Calculated properties

Calculations on a Zn atom (bonded to 4 O; 3.08 Å from the defect) at an O vacancy holding one H (charge -1; as H on metal; the missing O was bonded to 1 In and 3 Zn; nearest metals Zn at 1.3 Å, In at 2.0 Å, Zn at 2.1 Å, Zn at 2.3 Å and Zn at 3.1 Å) in amorphous oxide of In and Zn in the atomic ratio 1:3 with DFT (r2SCAN) (remark: such values missed their lab check; a learned potential made the glass; it may ionize in a larger cell; metals trap two of the electrons, and in HSE06 such forms are almost never as stable as charge +1) yield a C_Q (e²qQ/h) of ⁶⁷Zn of 14.8 MHz and a quadrupolar asymmetry of 0.43.
With r²SCAN-D4//rev-vdW-DF2, we obtain for the sublimation 1/2 Ga2(C3H7S)6(s) → GaC9H21S3(g) (C3H7S has SMILES CC(C)[S-]) (molecular crystal (P-1, 1 f.u. per primitive cell), hypothetical Al-analogue packing, disordered crystal modelled with a single ordered arrangement) (remark: the same calculation in rev-vdW-DF2 missed its lab check on differences between like compounds) a molar enthalpy of sublimation at T = 298 K of 132.4 kJ mol⁻¹.
With HSE06 on r²SCAN geometries, we obtain for an In atom (bonded to 7 O; to 6 O without the defect; 2.68 Å from the defect) at interstitial H (charge -1; as a hydroxyl; nearest metals Ga at 2.6 Å, In at 2.7 Å, Ga at 2.8 Å, Ga at 3.1 Å and Ga at 3.2 Å) in amorphous oxide of In and Ga in the atomic ratio 1:5 (remark: such values missed their lab check, which had only other elements; a learned potential made the glass; metals trap two of the electrons, and in HSE06 such forms are almost never as stable as charge +1; includes a lasting rearrangement of the glass; the sign means little, as η is near 1) a ¹¹⁵In quadrupolar coupling constant C_Q of 154 MHz.
Calculations on Si2Cl6 adsorbed on Ni-terminated δ-Ni2Si(100) (axes b < a < c) precovered with 22.9 Ni per nm² (simulation cell of 1.05 nm² in the surface plane) with rev-vdW-DF2 yield a nearest-neighbour Cl_ads–Ni_surf distance of 2.32 angstrom, a longest Cl-Si bond length in the adsorbate of 2.08 angstrom and a d_Si–Si of the adsorbed species of 2.36 angstrom.
Calculations on gaseous InF3(thf) (name: trifluoro(tetrahydrofuran)indium) with G0W0@ωB97X-D3(BJ)//ωB97X-D3(BJ) (remark: not checked against measurements) yield a binding energy of occupied level 14 counted down from the HOMO, degenerate levels counted once of 18.6 eV, a binding energy of occupied level 15 counted down from the HOMO, degenerate levels counted once of 21.1 eV, a binding energy of occupied level 16 counted down from the HOMO, degenerate levels counted once of 25.3 eV, a binding energy of occupied level 17 counted down from the HOMO, degenerate levels counted once of 25.3 eV, a binding energy of occupied level 18 counted down from the HOMO, degenerate levels counted once of 26.4 eV and a binding energy of occupied level 19 counted down from the HOMO, degenerate levels counted once of 34.0 eV.
Calculations on a Zn atom (bonded to 4 O; 3.30 Å from the defect) at an O vacancy (charge +2; the missing O was bonded to 2 Ga and 2 Zn; nearest metals Ga at 2.0 Å, Zn at 2.4 Å, Ga at 2.8 Å, Zn at 2.9 Å and Zn at 3.3 Å) in amorphous In-Ga-Zn oxide (In:Ga:Zn = 1:4:1) with LAK on r²SCAN geometries (remark: such values missed their lab check; a learned potential made the glass) yield a C_Q (e²qQ/h) of ⁶⁷Zn of 16.8 MHz.
With DFT (r2SCAN), we obtain for Si3Ge (P-4m2) doped with sulfur to 7.5×10²⁰ cm⁻³ (6.25% of the germanium sites) (periodically doped ordered alloy, neutral impurities, r2SCAN cell parameters from before doping, excluding SOC) (remark: not checked against measurements; its carriers are neither clearly free nor bound) an E_c(0.33 of Γ→Z) − E_CBM in the undoped host of 0.189 eV.
With HSE06-D3(BJ)//r²SCAN+rVV10 with a ωB97M-V cluster correction, we obtain for the reaction O-InMe2* + glycol → O-InMe(OCH2CH2OH)* + CH4 (co-reactant's ligand exchange; following O-H* + InMe3 → O-InMe2* + CH4; the grafted In is bonded to one O and one OH of the surface) on (101) face of α-cristobalite (SiO2) bearing 4.9 single silanols (≡Si–OH) per square nanometre (periodic cell with a 1.63 nm² cross section) (remark: not checked against measurements; includes a rearrangement of the surface) a binding energy of the reactant to the surface (negative if bound) of -1.12 eV.
Calculations on Mo_Al in wurtzite AlN (μ_tot(q = -1) = 4 μB, μ_tot(q = -2) = 5 μB) with HISS (remark: this method missed its lab check) yield a transition level ε(-1/-2) measured from the VBM of 5.63 eV and a transition level ε(-1/-2) measured down from the CBM of 0.99 eV.
With DFT (r2SCAN), we obtain for an added Al atom in a-As2Se3 (charge state q = +1, electron chemical potential at midgap, average over the cells' most stable sites) (remark: not checked against measurements; a learned potential made the glass; the guest binds to a flaw of the glass in some cells) an E_sol (ref. bulk Al) of -1.61 eV and a solution energy relative to an isolated Al atom of -5.20 eV.
Calculations on an O atom (bonded to 3 In; 3.99 Å from the defect) at an O vacancy (charge +2; the missing O was bonded to 2 In and 1 Zn; nearest metals Zn at 2.2 Å, In at 2.3 Å, In at 2.9 Å, Ga at 3.0 Å and In at 3.6 Å) in a-InGaZnO (In:Ga:Zn = 10:1:1) with DFT (r2SCAN) (remark: not checked against measurements; a learned potential made the glass; without the cell's charged background, about 0.2 eV higher per unit of positive charge; with the core hole its sign may differ) yield an O 1s binding energy shift without final-state effects, relative to the O average in the defect-free film of -0.01 eV and a ΔE_B(O 1s, initial state) with respect to the same site in the defect-free cell of 0.10 eV.
Calculations on an In atom (bonded to 5 O; 3.98 Å from the defect) at an O vacancy (charge 0; the missing O was bonded to 1 In and 3 Zn; nearest metals In at 1.9 Å, Zn at 2.0 Å, Zn at 2.3 Å, Zn at 2.4 Å and In at 2.9 Å) in amorphous oxide of In and Zn in the atomic ratio 1:1 with HSE06 on r²SCAN geometries (remark: such values missed their lab check, which had only other elements; a learned potential made the glass; it may ionize in a larger cell; the sign means little, as η is near 1) yield a ¹¹⁵In quadrupolar coupling constant C_Q of -142 MHz.